Calculated properties

DFT-r2SCAN run on Cu2CdSiSe2S2 (space group C2, monoclinic), (100) slab, a half-occupied layer of Cu termination above SeS, from the bulk band edges finished: conduction band minimum below the vacuum level = 3.82 eV
DFT-HSE06 run on Y3Cu3Sb4 (space group I-43d, cubic), (211) slab, Sb termination above Y, from the bulk band edges finished: conduction band minimum below the vacuum level = 3.62 eV
DFT-r2SCAN run on MgO2 (space group Pa-3), (110) surface, ending in O over Mg2O2, from the bulk band edges finished: conduction band minimum below the vacuum level = 1.70 eV
r2SCAN+rVV10 run on TlYTe2 (space group R-3m, rhombohedral), (0001) slab, a half-occupied layer of Tl termination above Te, from the bulk band edges finished: conduction band minimum below the vacuum level = 2.59 eV
DFT-r2SCAN run on βII-Li2ZnSiO4, (110) slab, Zn termination above O, from the bulk band edges finished: conduction band minimum below the vacuum level = 1.69 eV
DFT-r2SCAN run on La3Ta2N5Se2 (space group I4/mmm, tetragonal), (110) slab, a half-occupied layer of N termination above La3Ta2NSe2, from the bulk band edges finished: conduction band minimum below the vacuum level = 4.44 eV
r2SCAN+rVV10 run on SrGaAlTe4 (space group P4/nbm, tetragonal), (110) slab, a half-occupied layer of Sr termination above Te, from the bulk band edges finished: conduction band minimum below the vacuum level = 2.98 eV
r2SCAN+rVV10 run on Ba3S4I2 (space group C2/c, monoclinic), (11-1) slab, I termination above S, from the bulk band edges finished: conduction band minimum below the vacuum level = 2.41 eV
DFT-HSE06 run on BaVO3Cl (space group Pnma, orthorhombic), (001) slab, O termination above BaO2, from the bulk band edges finished: conduction band minimum below the vacuum level = 4.15 eV
r2SCAN+rVV10 run on GeSb2Te4 (space group Pbam, orthorhombic), (010) slab, Te termination above Sb, from the bulk band edges finished: conduction band minimum below the vacuum level = 4.26 eV
DFT-HSE06 run on BaGa2O3S (space group Imm2), (100) surface, ending in Ba2O2 over Ga2S, from the bulk band edges finished: conduction band minimum below the vacuum level = 0.77 eV
r2SCAN+rVV10 run on Bi3GaS6 (space group Cmc2_1, orthorhombic), (010) slab, 2 S termination above S, from the bulk band edges finished: conduction band minimum below the vacuum level = 4.83 eV
DFT-r2SCAN run on strontium hexaaluminate (SrAl12O19), (10-13) slab, Al (out of 3 Al) termination above a half-occupied layer of O and Al3O4, from the bulk band edges finished: conduction band minimum below the vacuum level = 0.94 eV
DFT-HSE06 run on Sr2Cu3O4Cl2 (space group I4/mmm, tetragonal), (103) slab, Cu termination above O2Cl, from the bulk band edges finished: conduction band minimum below the vacuum level = 2.73 eV
DFT-HSE06 run on NiCrO4 (space group Cmcm, orthorhombic), (010) slab, 2 O termination above Cr, from the bulk band edges finished: conduction band minimum below the vacuum level = 6.28 eV
DFT-r2SCAN run on alpha-AgF2 (space group Pbca), (100) surface, ending in half a plane of F over half a plane of Ag, F, half a plane of F and Ag, from the bulk band edges finished: conduction band minimum below the vacuum level = 6.57 eV
DFT-r2SCAN run on pekovite (SrSi2B2O8), (001) slab, 2 O termination above SrB2O, from the bulk band edges finished: conduction band minimum below the vacuum level = 1.02 eV
DFT-HSE06 run on YAlO3 (space group Cmcm, orthorhombic), (010) slab, 2 Al termination above 2 O, from the bulk band edges finished: conduction band minimum below the vacuum level = 1.81 eV
DFT-HSE06 run on K2GeF6 (space group P6_3mc, hexagonal), (10-10) slab, a half-occupied layer of K termination above F, from the bulk band edges finished: conduction band minimum below the vacuum level = 0.39 eV
DFT-HSE06 run on ordered AgBSe1.5S0.5 (space group C2, monoclinic), (210) slab, Se termination above AgB2Se, from the bulk band edges finished: conduction band minimum below the vacuum level = 3.42 eV
r2SCAN+rVV10 run on monoclinic K2SnCl6, (010) slab, Cl termination above Cl, from the bulk band edges finished: conduction band minimum below the vacuum level = 4.57 eV
r2SCAN+U run on Gd2Mo2O7 (space group I4_1/a, tetragonal), (100) slab, a half-occupied layer of O termination above a half-occupied layer of GdMo, a half-occupied layer of O and GdMoO3, from the bulk band edges finished: conduction band minimum below the vacuum level = 3.29 eV
DFT-HSE06 run on CaAlO(BO3) (space group Ccc2, orthorhombic), (110) slab, Ca termination above O and B, from the bulk band edges finished: conduction band minimum below the vacuum level = 0.09 eV
DFT-r2SCAN run on LaTaO4 (space group Cmc21), (100) surface, ending in LaTaO4 over LaTaO4, from the bulk band edges finished: conduction band minimum below the vacuum level = 2.25 eV
r2SCAN+U run on Ca3Mn2Si3O12 (space group I4_1/a, tetragonal), (001) slab, a half-occupied layer of CaSi termination above O, from the bulk band edges finished: conduction band minimum below the vacuum level = 4.59 eV
DFT-HSE06 run on SnI2 (space group C2/m, monoclinic), (100) slab, a half-occupied layer of Sn termination above I, from the bulk band edges finished: conduction band minimum below the vacuum level = 3.38 eV
DFT-r2SCAN run on Sr2SiO3Cl2 (space group I4/m, tetragonal), (101) slab, Sr termination above OCl, from the bulk band edges finished: conduction band minimum below the vacuum level = 0.25 eV
DFT-HSE06 run on ordered Hg0.5Cd0.5S (space group Pmn2_1, orthorhombic), (010) slab, CdS termination above CdS, from the bulk band edges finished: conduction band minimum below the vacuum level = 5.18 eV
DFT-HSE06 run on Cu2GaBSe4 (space group I-4, tetragonal), (101) slab, Cu termination above Se and Cu, from the bulk band edges finished: conduction band minimum below the vacuum level = 3.26 eV
DFT-r2SCAN run on CaMgSi2O6 diopside, (110) slab, O termination above Mg, from the bulk band edges finished: conduction band minimum below the vacuum level = 1.78 eV
DFT-HSE06 run on CuAu-ordered Ga0.5Al0.5N, (112) slab, GaAlN2 termination above GaAlN2, from the bulk band edges finished: conduction band minimum below the vacuum level = 2.50 eV
DFT-r2SCAN run on Sc2S3 (space group C2/m, monoclinic), (10-1) slab, Sc2S3 termination above Sc2S3, from the bulk band edges finished: conduction band minimum below the vacuum level = 4.48 eV